At the r2SCAN level, a Zn atom (bonded to 3 O and 1 H; to 4 O without the defect; 1.80 Å from the defect) at an O vacancy with one H 2.3 Å away (charge -1; as H on metal; the missing O was bonded to 1 Ga and 3 Zn; the metals nearest to the vacant site are Zn at 1.3 Å, Ga at 1.5 Å, Zn at 2.0 Å, Zn at 2.4 Å and Zn at 3.5 Å) in amorphous Ga-Zn oxide (Ga:Zn = 1:5) (remark: such values missed their lab check; a learned potential made the glass; metals trap two of the electrons, and in HSE06 such forms are almost never as stable as charge +1) shows a zinc-67 quadrupolar coupling C_Q of 49.2 MHz and an EFG tensor asymmetry of 0.31. According to r2SCAN, a single interstitial Hf atom in a-Ta39Al14N47 (inserted into the largest voids, then relaxed, average over sites) (remark: a learned potential made the glass) has an electrons lost by Hf at its resting site (Bader analysis) of 1.98 e, a volume enclosed by the zero-flux surfaces around Hf at its equilibrium site of 12.3 Å3, a magnetic moment of Hf at rest (not at a saddle point) of 0 Bohr magnetons and a shortest Hf–X distance (X = any atom), relaxed geometry of 2.13 Å. At the ωB97X-D3(BJ) level, an intermediate of the gas-phase ligand exchange MnCp2 + AlCl3 → MnCpCl + AlCpCl2 (sextet, with both the old and the new bonds) (remark: a ground state's spin is unsure) shows an entropy minus the summed entropies of the isolated reactants, all at 1 bar and 298 K of -172.2 J/(mol K). At the PBEsol ΔSCF on r²SCAN+rVV10 geometries level, an F atom (bonded to Si of the surface) of reacted SiF4 (split into F3Si (on Ge) and F (on Si)) on p(2×2) asymmetric-dimer phase of clean Si0.5Ge0.5(100) (adsorbate coverage of 0.82 per nm²) (remark: its lab check passed, but had no case like this; one random arrangement of the alloy; other products may be lower) shows a binding energy E_b of the fluorine 1s level with respect to the vacuum level of the surface without adsorbates (calibrated to one measured line) of 690.31 eV. At the HSE06 on r²SCAN geometries level, an O atom (bonded to 1 Ga and 3 Zn; 3.12 Å from the defect) at an O vacancy (charge 0; the missing O was bonded to 1 In and 3 Zn; nearest metals Zn at 1.5 Å, Zn at 1.6 Å, Zn at 1.6 Å, In at 2.4 Å and Zn at 3.6 Å) in amorphous oxide with a metal composition of In:Ga:Zn = 1:1:4 (remark: such values missed their lab check; a learned potential made the glass) shows a C_Q(¹⁷O) of -2.43 MHz. At the transition-state theory with Eckart tunneling on r²SCAN-D4//ωB97X-D3(BJ) level, the gas-phase formation of SiHCl(CH3)2 and Si(CH3)4 from SiH(CH3)3 and SiCl(CH3)3 via ligand exchange (remark: not checked against measurements) shows a log10(k_∞/cm³ molecule⁻¹ s⁻¹) at 100 °C of -46.0, a log10(k_∞/cm³ molecule⁻¹ s⁻¹) at 200 °C of -39.5, a log10(k_∞/cm³ molecule⁻¹ s⁻¹) at 300 °C of -35.3 and a log10(k_∞/cm³ molecule⁻¹ s⁻¹) at 400 °C of -32.3. At the HSE06 level, vanadium substituting for Ti in rutile titanium dioxide (charge -1, spin 1, about D2h symmetry, nucleus: O with 2 Ti at 1.89 to 1.92 Å and 1 V at 2.01 Å, 2.01 Å from the atom with the most spin, mean of 4 alike) shows a ¹⁷O principal hyperfine coupling constant (smallest in magnitude) of 1.34 MHz, an intermediate-magnitude principal value of the ¹⁷O hyperfine tensor of 3.38 MHz, a largest-magnitude principal value of the ¹⁷O hyperfine tensor of 4.95 MHz and a core-polarization contribution to the ¹⁷O isotropic hyperfine coupling constant of -0.11 MHz. According to PBEsol on r²SCAN+rVV10 geometries, RP-phase Ca5Sn4O13 (SG Cmc21, stress = 0, ideal RP axes a ≤ b) (remark: not checked against measurements) has a mean Z*_aa(Ca) of 2.42 e, an average Z*_bb(Ca) of 2.42 e, a site-averaged BEC of Ca along c of 2.44 e, a mean Z*_aa(Sn) of 4.23 e, an average Z*_bb(Sn) of 4.23 e and a site-averaged BEC of Sn along c of 3.97 e. According to rev-vdW-DF2, SiH2Cl* on Si-terminated tetragonal MoSi2(112) with Br* preadsorbed at 6.5 nm⁻² (lateral cell area: 1.24 nm²) (remark: the surface itself rearranges; the layer rearranges into a higher form than its reference, and a lower one may exist; the layer has a lower arrangement that the search missed) has a q_Bader(ads) of 0.02 e, a ΔΦ (after minus before adsorption) of -0.23 eV and a highest-frequency harmonic mode of the adsorbate of 2194 cm-1. At the ωB97X-D3(BJ) level, gaseous Ti(OMe)4(AsH3) (name: (arsine)tetramethoxotitanium) shows a maximum bond angle θ(O-Ti-O) of 112 °. At the ωB97M-V//r²SCAN+rVV10 level, the reaction BCl2* + H* → BCl* + HCl(g) (elimination from an adsorbed fragment; the group's Cl leaves with the other site's H, and its B atom bonds to that site) at the two atoms of one dimer (Ge-BCl2 and Ge-H) on otherwise H-terminated Ge(001)-(2×1) (lateral cell area of 2.56 nm²) (remark: not checked against measurements) shows a forward reaction barrier, E_a,fwd of 2.93 eV. According to PBEsol, the band of the Si-O stretch of OH bonded to Si (mixed with the motion of the slab's own bonds; bend of OH bonded to Si; the higher in wavenumber of 2 such; 6 modes per cell) at the reacting site after the step O-SiMe3* + BCl3 → O-BCl2* + SiMe3Cl (earlier: SiMe3(NMe2) binds at O-H and loses NMe2 as HNMe2) on α-cristobalite SiO2(101) with 4.9 single silanols per nm² (1.6 nm² cell) (remark: not checked against measurements; the product may have lower forms; rough, from few k-points) has a total in-plane IR intensity per cell (both components added) of 350 km/mol. At the r²SCAN ΔSCF on r²SCAN+rVV10 geometries level, a surface Ta atom (bonded to 10 Ta, and to Ga of the adsorbate; level with the adsorbate-free surface's top heavy atom; one of 3 alike) beside the adsorbed product of the step GaMe3 → GaMe2* + Me* on clean (110) surface of tantalum (adsorbate coverage of 0.81 per nm²) (remark: its lab check passed, but had no case like this; the product may have lower forms) shows a Ta 4f7/2 binding energy (referenced to the Fermi level, calibrated to one measured line) of 21.97 eV, a Ta 4f7/2 chemical shift referenced to the substrate's own Ta 4f7/2 line of 0.40 eV, a Ta 4f7/2 initial-state shift vs. the substrate line of 0.52 eV and a final-state (screening) contribution to the Ta 4f7/2 binding energy shift from the substrate line of -0.12 eV. At the r²SCAN+rVV10 level, rock-salt AlN co-doped with 12.5 at.% Sr and 12.5 at.% Hf (cation basis) (zero stress, one Al36Sr6Hf6N48 special quasirandom structure (SQS)) (remark: not checked against measurements) shows a lattice parameter a of 4.354 Å. According to G0W0@ωB97X-D3(BJ)//ωB97X-D3(BJ), gaseous SnCl3(hfac) (name: trichloro(hexafluoroacetylacetonato)tin) (remark: not checked against measurements) has a binding energy of occupied level 8, counted from the highest, with levels of like energy grouped of 13.8 eV, a binding energy of occupied level 9, counted from the highest, with levels of like energy grouped of 14.1 eV, a binding energy of occupied level 10, counted from the highest, with levels of like energy grouped of 15.4 eV, a binding energy of occupied level 11, counted from the highest, with levels of like energy grouped of 15.7 eV, a binding energy of occupied level 12, counted from the highest, with levels of like energy grouped of 16.1 eV and a binding energy of occupied level 13, counted from the highest, with levels of like energy grouped of 16.4 eV. At the HSE06 level, Tc substituting for Zr (Tc_Zr) in monoclinic zirconia (charge 0, spin 3/2, about C1 symmetry, nucleus: O with 1 Tc at 1.97 Å and 2 Zr at 2.09 to 2.11 Å, 1.97 Å from the atom with the most spin) shows a ¹⁷O principal hyperfine coupling constant (smallest in magnitude) of -1.91 MHz, an intermediate-magnitude principal value of the ¹⁷O hyperfine tensor of 4.73 MHz, a largest-magnitude principal value of the ¹⁷O hyperfine tensor of -6.39 MHz and a core-polarization contribution to the ¹⁷O isotropic hyperfine coupling constant of 2.17 MHz.